We ran r²SCAN+U+rVV10 on YBiCoO₆ (No. 2) and found that its calculated minimum direct energy gap is 0.14 eV.
When C14 NbMn₂ is calculated with r²SCAN, the ρ is 7.65 g/cm³, the E_hull (compound itself excluded from the hull) is -38 meV atom⁻¹, the cohesive energy of the solid is 4.35 eV per atom and the DOS at the Fermi level is 0.78 per eV per atom.
We ran r²SCAN on LaMnCoSi₂ (No. 129) and found that its r2SCAN saturation magnetization μ_0M_s is 0.00 T.
We ran r²SCAN on BaTi3Ga5 (C2/m) and found that its atomic volume is 20.0 Å³/atom.
When In₂CrO₃ (No. 14) is calculated with r²SCAN+U, the ρ is 6.04 g/cm³ and the E_hull (compound itself excluded from the hull) is 66 meV atom⁻¹.
We ran HSE on YSnRuO₆ (No. 163) and found that its calculated band gap is 2.53 eV.
We ran r²SCAN on Y₂CoVN₄ (No. 14) and found that its formation energy from the elements is -1.30 eV per atom.
When Sc₂Ge₂TeF₁₃ (No. 2) is calculated with r²SCAN+rVV10, the ρ is 3.70 g/cm³, the E_hull (compound itself excluded from the hull) is 68 meV atom⁻¹ and the cohesive energy of the solid is 4.85 eV per atom.
We ran HSE on Cs₂OsBr₆ (No. 139) and found that its calculated minimum direct energy gap is 1.47 eV.
When MgTiS₂Cl₂ (No. 164) is calculated with rev-vdW-DF2, the magnetic moment is 0.00 Bohr magnetons per atom.
When MnRu₃Ge₆ (No. 27) is calculated with r²SCAN, the magnetic moment is 0.00 Bohr magnetons per atom.
We ran r²SCAN+rVV10 on BC₂N (No. 187) and found that its formation energy from the elements is -0.70 eV per atom.
When CuZnVO₄ (No. 24) is calculated with r²SCAN+U+rVV10, the ρ is 4.72 g/cm³ and the E_hull (compound itself excluded from the hull) is 27 meV atom⁻¹.
We ran r²SCAN+rVV10 on InSbO3 (R-3) and found that its formation energy from the elements is -1.62 eV per atom.
When YCo₄Al (No. 65) (double counting: fixed, bands: r2scan, kelvin: 600) is calculated with r²SCAN+DMFT at 600 K with a fixed double counting, the minimum of the magnetic-ion character at the VBM and at the CBM (DMFT, 0 if gapless or if the gap is set by a wide band) is 0.00 %.
When InSnBSe₅ (No. 143) is calculated with r²SCAN+rVV10, the formation energy from the elements is -0.39 eV per atom.